polar o-HfO2 co-doped on the cation sublattice with Mg (3.12%) and Ta (6.25%), zero external stress, one Hf29Ta2MgO64 SQS supercell, one domain, index 1 for the long axis and 3 for the polar axis, pointing along P relative to fluorite / r²SCAN+rVV10 (remark: not checked against measurements) / piezo coefficient d33 -2.1 pm/V / piezo coefficient d31 -3.1 pm/V / piezo coefficient d32 -1.8 pm/V / piezo coefficient d15 -2.7 pm/V / piezo coefficient d24 6.6 pm/V / d33,f (clamped film, along c) -3.51 pm/V
wurtzite BeO with Zn on 25% of the cation sites, stress-free, one quasi-random Be36Zn12O48 cell, single domain / PBEsol (remark: not checked against measurements) / piezo coefficient d33 2.5 pm/V / piezo coefficient d31 -1.4 pm/V / piezo coefficient d15 -2.1 pm/V / d33,f (clamped film, along c) 1.70 pm/V